Simulation summary

Compound	Space group	Case	Method	Remark	Result
gas-phase reaction HfCl4 + SiH(OSiH3)3 → HfHCl3 + SiCl(OSiH3)3	-	second reactant: a molecular model of a hydride; surface modeled: silica	r2SCAN-D4//ωB97X-D3(BJ)	not checked against measurements	H(products) − H(reactants) at 298 K 96.4 kJ/mol
alpha-aluminium oxide	R-3c	H_{i}–C_{O} complex, charge +3, C1 symmetry, local vibrational mode: the 3rd highest of 4, a bend or wag of H across its bond to C	PBEsol at r2SCAN's lattice	-	wave number within the harmonic approximation 1223 cm⁻¹
β-trisilicon tetranitride	-	H_{i}–C_{N} complex, charge 0, on the N site with 3 Si at 1.73 to 1.74 Å, atom: Si with 3 N at 1.73 to 1.74 Å and 1 C at 1.82 Å, 1.8 Å from the defect	r2SCAN ΔSCF	such values missed their lab check; the frozen core may make Si's shifts 10 to 20% too large	Si 2p XPS chemical shift relative to the defect-free host -0.45 eV; initial-state contribution to the Si 2p core-level shift relative to the perfect crystal -0.36 eV; final-state contribution to the Si 2p core-level shift relative to the perfect crystal -0.09 eV
zinc-blende Si0.5Ge0.5	F-43m	Co_{Si} defect, an ordered alloy, net spin 1 μB at charge 0 and 2 μB at charge -1	DFT-r2SCAN	may be a broken-symmetry spin state; such values missed their lab check	Franck–Condon relaxation energy in charge state 0 after a vertical transition from charge state -1 0.04 eV; Huang–Rhys factor in charge state 0, starting from the geometry of charge state -1 4.7; ħω_eff, charge state q = 0, along the 0/-1 configuration coordinate 8 meV; Franck–Condon relaxation energy in charge state -1 after a vertical transition from charge state 0 0.06 eV; Huang–Rhys factor in charge state -1, starting from the geometry of charge state 0 4.2; ħω_eff, charge state q = -1, along the 0/-1 configuration coordinate 13 meV
SiO2 (amorphous, dried, strained and exposed Si, free OH: 1.4/nm²)	-	C atom (in C4H10Al; bonded to 2 H, C and Al; one of 2 alike) of reacted AlEt3 (split into C4H10Al (on O) and C2H5 (on Si)), coverage 0.69 per nm²	PBEsol ΔSCF on r2SCAN+rVV10 geometries	its lab check passed, but had no case like this; one small patch, and a learned potential made the glass; the surface is metastable, as it has a lower form; other products may be lower	C 1s core-electron binding energy (CEBE) from the adsorbate-free substrate's vacuum level on a scale anchored to one measured line 289.25 eV
cobalt disilicide (CoSi2)	Fm-3m	Ti solute, rich limits set by the pure elements or spontaneous vacancies, ignoring other compounds	DFT-r2SCAN	this method missed its lab check; this route is in doubt	equilibrium activation energy Q for diffusion via Co vacancies in the Co-rich limit, measured from its lowest-energy site 6.59 eV; activation energy for Co-vacancy-mediated diffusion at equilibrium under Si-rich conditions, referenced to the most stable site 4.13 eV
gas-phase dissociative electron attachment e⁻ + SnCl4(SMe2) → SnCl3(SMe2) + Cl⁻	-	-	PBE0-D3(BJ)//ωB97X-D3(BJ)	not checked against measurements	E_th (thermochemical, 0 K) -0.20 eV
elemental silicon-I	-	Ga_{Si}–B_{Si} complex, charge -1, spin 1/2, about C3v symmetry, nucleus: Si with 4 Si at 2.36 to 2.37 Å, 6.08 Å from the atom with the most spin, mean of 3 alike	DFT-HSE06	probably depends on the cell's size	spin-up minus spin-down electron count in the atom's Voronoi cell 0.021 electrons; spin-up minus spin-down s occupation in the atom's PAW sphere 0.001 electrons; integrated p spin density inside the atomic PAW sphere 0.010 electrons; d-projected spin magnetization within the atom's PAW sphere 0.001 electrons
amorphous In-Ga-O with In:Ga = 2:1	-	In atom (bonded to 5 O; 3.69 Å from the defect) at an O vacancy (charge +2; the missing O was bonded to 2 In and 1 Ga; nearest metals Ga at 1.8 Å, In at 2.5 Å, In at 2.6 Å, In at 2.9 Å and In at 3.4 Å)	LAK on r2SCAN geometries	such values missed their lab check, which had only other elements; a learned potential made the glass; includes a lasting rearrangement of the glass	¹¹⁵In C_Q -275 MHz
c-boron monoarsenide	-	Mo_{B} defect, charge +1, 2 unpaired electrons, no free-carrier scattering, 1e20 defects/cm³	PBEsol (partly with r2SCAN force constants) + T-matrix and Boltzmann transport	the same calculation in r2SCAN missed its lab check on dopants that give free carriers; leaves out scattering by the defect's spin or reorientation; from a small supercell, whose images affect the defect strongly	κ_L (300 K, defect mass perturbation only) 177 W/m-K; lattice thermal conductivity at 300 K with defect scattering from force-constant changes only 125 W/m-K
gas-phase reaction Mo(NEt2)4 → Mo(NHEt)(NEt2)3 + C2H4	-	-	r2SCAN-D4//PBE0-D3(BJ)	not checked against measurements	molar enthalpy of reaction, Δ_rH_m, at 298 K 84.1 kJ/mol
La-substituted wurtzite AlN (16.7% cation-site substitution)	-	stress-free, one quasi-random Al40La8N48 cell	r2SCAN+rVV10	not checked against measurements	a-axis length 3.245 Å; unit-cell dimension along the c axis 5.192 Å
P6₃mc phase of ZnO with 1.39% of its zinc atoms replaced by zirconium (5.9×10²⁰ cm⁻³)	-	periodic array of neutral dopants, at the undoped r2SCAN lattice, no spin-orbit coupling	DFT-r2SCAN	not checked against measurements	shift caused by doping in the lowest of the levels split from the top of the valence band -0.297 eV; SW of the lowest VBM sublevel 17 %; valence band edge shift due to doping (second split component from the bottom) 0.055 eV; SW of the 2nd-lowest VBM sublevel 75 %
gaseous TiEtCl2	-	name: dichloro(ethyl)titanium	ωB97X-D3(BJ)	-	zero-point energy 1.791 eV
amorphous Ta2O5 with 4.7 OH per nm²	-	reaction [C2H5O]* + Hf(NMe2)4 → NMe2* + [C2H5O]Hf(NMe2)3 (Hf(NMe2)4 = tetrakis(dimethylamido)hafnium) at a full inhibitor layer of ethanol (bound by EtOH + OH* → C2H5O* + H2O; 4.7 per nm²), less one molecule per cell,, 1.27 nm² cell, gas at 10 Pa	transition-state theory on optB88-vdW//r2SCAN+rVV10	not checked against measurements; in the adsorbed product the ligand only bridges to the surface; no saddle was found; one patch of a glass that a learned potential made; the products lie above the transition state; the slab has a lower form; with estimated vibrations	log10 of the net rate per site in s⁻¹ at 150 °C, ignoring competing reactions 3.6; log10 of the net rate per site in s⁻¹ at 250 °C, ignoring competing reactions 4.0; log10 of the net rate per site in s⁻¹ at 350 °C, ignoring competing reactions 3.9
reaction acac* → CH3C(O)CHC(CH2)O* + H* on Si-terminated MnP-type RhSi(011) (axes b < a < c)	-	acac: acetylacetonate	rev-vdW-DF2	this method missed its lab check	reaction barrier measured from the adsorbed reactant 0.57 eV
aqueous cleavage of the Sn-O bond of Sn(OH)3-OZn(OH)(H2O)2 (a cluster model of an oxide of In, Ga, Zn or Sn, such as IGZO or ITO) by H3PO4	-	3 further explicit waters, etchant at 1 mol/L, a path on which the metal first binds the new group	ωB97M-V/SMD//B3LYP-D4	this method missed its lab check; no saddle was found, so a constrained structure stands in for it; includes the metal's uptake of water; the metal may hold too few waters; forms with a further bridge, which can be much lower, were left out	TS1 electronic energy relative to the free reactants (Sn-O bond forms) -177.2 kJ/mol
polar orthorhombic (Pca21) Hf0.5Zr0.5O2 with Be on 3.12% of the cation sites and compensating vacancies on 1.56% of the O sites	-	(001) film at -2% biaxial strain, one quasi-random Zr16Hf15BeO63 cell, single domain, axis 1 the long one and 3 along the polarization as counted from fluorite	DFT-PBEsol	not checked against measurements	elastic constant C11 405 GPa; elastic constant C22 368 GPa; elastic constant C33 383 GPa; elastic constant C23 132 GPa; elastic constant C13 123 GPa; elastic constant C12 175 GPa
glassy In2O3	-	O atom (bonded to 3 In; 3.06 Å from the defect) at an O vacancy (charge 0; the missing O was bonded to 3 In; nearest metals In at 1.7 Å, In at 2.1 Å, In at 2.3 Å, In at 3.3 Å and In at 4.0 Å)	DFT-r2SCAN	such values missed their lab check; a learned potential made the glass; the structure isn't a minimum in HSE06; it may ionize in a larger cell	C_Q(¹⁷O) 4.76 MHz; electric-field-gradient (EFG) asymmetry η 0.38
oxygen vacancy (V_O) in the vicinity of the Si4O5N2/Si(001) interface	-	4.7 Å into the amorphous Si4O5N2 from interface 1, total charge 0, reaction: among the atoms of Si-Si + H2, a step that breaks H-H and forms Si-H and Si-H	RPBE + transition-state theory with a kT/h prefactor	one path at one site in one model; a more direct path may be much lower; may include a change elsewhere in the stack; not checked against measurements	order of magnitude, log10(k/s⁻¹), of the forward rate with zero-point vibrational energy correction at 125 °C -3.6; order of magnitude, log10(k/s⁻¹), of the forward rate with zero-point vibrational energy correction at 400 °C 3.4; log10 of the ZPE-corrected reverse rate constant in s⁻¹ at 125 °C -30.0; log10 of the ZPE-corrected reverse rate constant in s⁻¹ at 400 °C -12.2
gaseous [Cd(OH)2]2	-	-	PBE0-D3(BJ)	a structure keeps a stray imaginary mode	r_min(Cd–O), centre to ligand 1.992 Å; maximum Cd-O distance between the central atom and its ligands 2.164 Å; intrinsic atomic orbital charge on the central Cd 1.46 e; q_Bader(Cd), central atom 1.26 e; internuclear distance between the central atoms 3.376 Å
gaseous GaH2(NMe2)	-	name: (dimethylamido)dihydridogallium	PBE0-D3(BJ)//ωB97X-D3(BJ)	not checked against measurements; the ion is at best metastable	adiabatic electron affinity (AEA) 0.03 eV; anion VDE 0.74 eV
In-Ga-Zn oxide (amorphous, 2:1:3 metal atomic ratio)	-	Zn atom (neighbours O at 1.90, 1.95 and 1.96 Å; nearest metal Ga at 2.88 Å; 1.91 Å from the defect) at an O vacancy (charge +1; the missing O was bonded to 1 Ga and 3 Zn; nearest metals Ga at 1.8 Å, Zn at 1.9 Å, Zn at 2.4 Å, Zn at 2.4 Å and Zn at 3.3 Å)	HSE06 on r2SCAN geometries	a learned potential made the glass; it may ionize in a larger cell; this form is never the stable one in HSE06	s-like net spin within the atom's PAW radius 0.032 electrons; p component of the local spin magnetization in the PAW sphere 0.040 electrons; local d spin magnetization in the PAW sphere 0.009 electrons
gas-phase dissociative ionization e⁻ + NtBu → (CH3)2CN + CH3⁺ + 2 e⁻	-	parent molecule: tert-butylnitrene	B2GP-PLYP-D3(BJ)//ωB97X-D3(BJ)	not checked against measurements	E_th (thermochemical, 0 K) 10.47 eV